Simulation summary

## Ag6BiSbSe6 (R3)
hybrid DFT (HSE06) results
remark: doubtful: it includes the strain energy of another functional's geometry
Ag3SbSe3–Ag3BiSe3 mixing energy (R3c endmembers as reference): -0.245 meV per atom